Calculated properties

When a surface Ga atom (bonded to 3 O, and to F of the adsorbate; 0.2 Å below the adsorbate-free surface's top heavy atom; one of 2 alike) beside reacted MoF6 (split into F4Mo (on Ga and O) and 2 × F (on Ga)) on clean (010) surface of β-Ga2O3 (surface coverage 0.73 nm⁻²) is calculated with HSE06 ΔSCF on r2SCAN+rVV10 geometries (remark: its lab check passed, but had no case like this; the surface is metastable, as it has a lower form; other products may be lower), the binding energy offset of the gallium 2p3/2 photoemission peak from the substrate's own peak is 0.26 eV.

We ran PBEsol ΔSCF on r2SCAN+rVV10 geometries on a surface Ga atom (bonded to 3 N, and to Cl of the adsorbate; 0.1 Å below the adsorbate-free surface's top heavy atom; one of 2 alike) beside intact adsorbed ZrCl4 on clean (10-10)-oriented GaN surface (surface coverage 1.01 nm⁻²) (remark: its lab check passed, but had no case like this) and found that its binding energy offset of the gallium 2p3/2 photoemission peak from the substrate's own peak is 0.91 eV.